When a neutral O vacancy (site 3 of 10) in monoclinic ordered Ta1.5Nb0.5O5 (space group #6) (28-atom cell, from the pure elements) is calculated with LDA, the formation energy is 6.3 eV.
When a neutral B-on-As antisite (site 1 of 3) in AlBAs2 (space group I212121) (32-atom cell, from the pure elements) is calculated with SevenNet-l3i5 (machine-learned potential), the formation energy is 1.3 eV.
We ran PBE on rhombohedral Sc2AlGaO6 (space group #146) (remark: doubtful) and found that its hole mass (harmonic mean over directions) is 1.325 m_e.
When the hexagonal Ni4InSb (11-20) surface (space group #187) (8.6 Å film) is calculated with LDA, the work function is 4.8 eV.
When Sn4S5Te2Se (space group Cm) is calculated with PET-OMat-S (machine-learned potential), the transverse speed of sound in a polycrystal is 1.955 km/s and the elastic Debye temperature is 214.8 K.
We ran PBE on a neutral Ni-on-Pd antisite in monoclinic PtPdNi2Si4 (space group #6) (32-atom cell, from the pure elements) and found that its formation energy is 0.0 eV.
We ran PBEsol on Hf-site Sc in hexagonal Laves phase HfAl2 (1 in 12) and found that its lattice constant a is 5.213 Å, its lattice constant c is 8.656 Å, its mean distance from the doped site to its 16 nearest neighbours is 3.115 Å and its change in volume per atom is 0.339 %.
We ran PBE on Hf-site Zr in orthorhombic ordered Hf0.5Ti0.5Ge (space group #51) (25% Zr) and found that its density of states within about 0.4 eV of the Fermi level is 0.547 states/eV per atom.
When the orthorhombic ScNbB2 (100) surface (space group #31) (7.9 Å film) is calculated with PBE, the density of states within about 0.2 eV of the Fermi level is 0.447 states/eV per atom.
When the (110) surface of TiReFeCo (space group P4mm) (6.2 Å film) is calculated with LDA, the surface energy is 2.8 J/m2.
We ran MACE-MPA-0 (machine-learned potential) on triclinic Hg2MgZn3Se6 (space group #1) and found that its bulk modulus is 48 GPa.
We ran PBEsol on the cubic Ru2FePb (110) surface (space group #225) (4.4 Å film) and found that its mean distance to the nearest neighbour is 2.513 Å, its distance between the film's outermost nuclei is 3.473 Å and its shortest distance between two atoms is 2.400 Å.
We ran PET-OMAD-S (machine-learned potential) on a neutral Si-on-C antisite (next to 4 Si) in trigonal WSiC2 (space group #156) (32-atom cell, from the pure elements) and found that its formation energy is 2.8 eV.
When monoclinic TiMoS4 (space group #8) is calculated with PBE+D3(BJ), the mean spacing of the layers is 5.767 Å.
When a neutral Mo self-interstitial in orthorhombic Mo3ReS8 (space group #25) (24-atom cell) is calculated with PBE+D3(BJ) (remark: doubtful: the result may have an error that comes from the set-up or the analysis), the largest shift of a host atom is 1.031 Å.
We ran PBEsol on a 2D sheet of WSeTe (remark: doubtful) and found that its electron affinity is 4.0 eV.